We ran r²SCAN+rVV10 on BiNbLi₂O₆ (R3) (remark: doubtful: the cell and its end members may not have kept one structure) and found that its enthalpy of mixing ΔH_mix from the R3̄ end members LiNbO₃ and LiBiO₃ is 48.06 meV atom⁻¹.